compound, symmetry, theory, result
SrRu2AsP, "I4mm, No. 107", r2SCAN, states at the Fermi level 0.33 per eV per atom
KNb2PS10, "Pca21, No. 29", r²SCAN+rVV10 shifted to the HSE06 gap, theoretical onset above band gap 0.06 eV; onset of direct absorption at 10 per μm 3.27 eV; direct absorption at 589 nm 0.00 per μm; efficiency of an ideal solar cell 0.5 μm thick by direct absorption 11.9 %